Computed values

[r²SCAN+rVV10//rev-vdW-DF2] reaction Ni(CH2CHCH2)(Cp)* → Ni(CH2CHCH)(Cp)* + H* on Ni-terminated δ-Ni2Si(100) (axes b < a < c) precovered with 13.4 Si per nm², periodic surface cell of 1.05 square nanometres (remark: the same calculation in rev-vdW-DF2 missed its lab check on clean surfaces' barriers; the surface itself rearranges): activation energy (E_a) relative to the adsorbed reactant state = 1.51 eV, E_TS − E(gas-phase reactant) = -1.08 eV
[rev-vdW-DF2//r²SCAN+rVV10] OH-terminated α-quartz SiO₂(0001) (9.7 geminal silanols/nm²), etch step (*O)SiF3 + HF(g) + iPrOH(g) → *OH + CH3(CH(CH3)(OH))(g) + SiF4(g) (HF breaking the last Si-O back bond, with iPrOH as the proton's relay; once the site has reacted with 1 HF), in-plane supercell area: 1.44 nm2 (remark: not checked against measurements): coadsorption energy of the two molecules before reaction (negative = bound) = -1.41 eV, energy of the separated products relative to the separated reactants = -0.38 eV, energy of reaction from the isolated reactants to the adsorbed products, without desorption = -0.76 eV, E_des of both gaseous products = 0.38 eV
[r²SCAN + transition-state theory with a kT/h prefactor] single nitrogen vacancy near the interface of fully strained Al₀.₂₅Ga₀.₇₅N on (0001)-oriented GaN, 6.0 Å into the Al0.25Ga0.75N from interface 1, the Ga face, (0001), of GaN against Al0.25Ga0.75N, total charge +1, reaction: the N vacancy + H2 → 2 H on its cations (remark: one path at one site in one model; the H2 is bound to the site; not checked against measurements): log10 of the ZPE-corrected reverse rate constant in s⁻¹ at 125 °C = -9.8, log10 of the ZPE-corrected reverse rate constant in s⁻¹ at 400 °C = -0.3
[a mean-field microkinetic model on rev-vdW-DF2 (worse than guessing on published processes)] TiI₄/SiCl₄/H₂ thermal ALD of Ti₅Si₃ (dosed in that order) on Si/Ti-terminated Ti₅Si₃(0001), doses: 10 Pa for 2 s then 100 Pa for 10 s then 100 Pa for 10 s, with 5 s purges (remark: this model missed its lab check; some by-products' volatility is assumed; etching; that may be false, as this functional puts deposition too far uphill): net Si loading per cycle at T = 300 °C = -0.20 atoms/nm², net Ti loading per cycle at T = 300 °C = -0.34 atoms/nm²